a (101)-oriented Cu4 Ni2 Sc1 surface (I4/mmm, no. 139) (slab thickness = 7.4 Å) was studied in DFT-r2SCAN, where its E_vac − E_F equals 4.7 eV. a (110)-oriented Mo1 Nb2 V1 surface (Fm-3m, no. 225) (slab thickness = 4.5 Å) was studied in DFT-r2SCAN, where its E_vac − E_F equals 4.5 eV.